Simulation summary

Compound & Space group & Case & Functional & Remark & Electron band mass [m₀] \\
\hline
C6H12N2S4Sn & C2/c & - & HSE & - & 2.15 \\
monoclinic BaCdTiSe$_{4}$ & P2$_{1}$/m & +2% biaxial strain in the (100) plane & GGA-PBEsol & doubtful & 1.36 \\
orthorhombic Th$_{4}$N$_{2}$As$_{2}$SO & C222 & - & LAK & - & 0.65 \\
rhombohedral strontium hexafluorogermanate & R$\bar{3}$m & - & GGA-PBEsol & - & 0.58 \\